DFT results

ordered Sn<sub>0.6</sub>Si<sub>0.2</sub>Ge<sub>0.2</sub> (space group Pm) | DFT (PBEsol) | energy of mixing from Sn3Ge2 and Sn3Si2 in the Cm structure 2.577 meV/atom
ordered Sn<sub>0.6</sub>Si<sub>0.35</sub>Ge<sub>0.05</sub> (space group Pm) | DFT (PBE) (remark: doubtful: it includes the strain energy of another functional's geometry) | energy of mixing from Sn3Ge2 and Sn3Si2 in the Cm structure 3.408 meV/atom